Within GGA-PBEsol, lutetium incorporated on the titanium sublattice (LuTi) (8-fold site) in hexagonal pentatitanium trisilicide (1 of 20 replaced) is found to have a substitution energy of 1.7 eV.
Within MACE-MPA-0 (machine-learned potential), AgCu$_{2}$Y$_{3}$ (No. 123) is found to have a G$_{H}$ of 33.02 GPa, a Hill-averaged Young's modulus of 85.25 GPa, a C$_{11}$ of 106.7 GPa, a C$_{12}$ of 48.83 GPa, a C$_{13}$ of 49.69 GPa and a C$_{33}$ of 101.5 GPa.
The (11$\bar{2}$0) surface of HoS$_{2}$Tl (No. 166) (slab thickness = 4.0 Å) was studied in r2SCAN meta-GGA (remark: not the ground state), where its largest local magnetic moment (spin contribution) equals 3.954 Bohr magnetons.
Within LAK, the (110) surface of zincblende beryllium oxide (slab thickness = 10.8 Å) is found to have an ionisation energy of 7.7 eV.
Within r2SCAN meta-GGA, Rb substituting for K in Cs2KRhF6 (Fm-3m) (1 in 4) is found to have a substitution energy of 0.3 eV.
Within HSE06 hybrid DFT, iridium incorporated on the cobalt sublattice (IrCo) in CoGaMo (No. 216) (1 of 8 replaced) is found to have a substitution energy of -0.9 eV.
P substituting for Si (site 4 of 6) in Si11C (P-4m2) (1 in 44) was studied in r2SCAN meta-GGA, where its substitution energy equals 0.0 eV.
AlAs$_{8}$Ga$_{6}$Ti (No. 1) (two widely spaced dopants) was studied in HSE06 hybrid DFT (remark: doubtful), where its theoretical largest energy gap near the Fermi level equals 0.357 eV.
Cd substituting for Sn in La2Ga2Sn (P4/mbm) (1 in 6) was studied in PET-OMat-S (machine-learned potential), where its substitution energy equals 0.7 eV.
Within GGA-PBEsol, As$_{2}$Ba$_{3}$BiNa$_{3}$ (No. 189) is found to have a m$_{e}$* of 0.12 m_e.
A neutral indium monovacancy (VIn) in In$_{2}$Pd$_{9}$Y (No. 123) (24-atom supercell) was studied in GGA-PBEsol, where its DOS within ~0.4 eV of E$_{F}$ equals 0.843 states/eV per atom.
The (100) surface of Pb$_{4}$STe$_{3}$ (No. 12) (slab thickness = 14.5 Å) was studied in DFT-LDA, where its theoretical energy gap equals 0.9 eV.
Within GGA-PBEsol, a (11-20) film of C$_{4}$Ta$_{2}$WZr (≈8-Å-thick layer) is found to have an a-axis lattice constant of 5.468 Å, a b-axis length of 10.47 Å, a mean nearest-neighbor separation of 2.118 Å and a geometric thickness (center to center of the outermost atoms) of 6.395 Å.
Gold incorporated on the nickel sublattice (AuNi) (next to 4 Co, 4 Ni and 4 Pd) in Co$_{2}$FeNi$_{4}$Pd (No. 115) (1 of 16 replaced) was studied in r²SCAN+rVV10, where its DOS within ~0.4 eV of E$_{F}$ equals 0.757 states/eV per atom, its spin polarization near the Fermi level equals -63.35 %, its net spin magnetization integrated over the cell equals 38.79 Bohr magnetons and its largest local magnetic moment (spin contribution) equals 3.070 Bohr magnetons.
Within GGA-PBEsol, CdHgMg$_{2}$Se$_{4}$ (No. 8) is found to have a lowest optical-branch frequency at the BZ center (negative for an imaginary mode) of 26.76 cm^-1.
The (110) surface of BeCN$_{2}$ (No. 122) (slab thickness = 8.1 Å) was studied in r²SCAN+D4 (remark: doubtful: it includes the strain energy of another functional's geometry), where its γ$_{surf}$ equals 0.4 J m-2.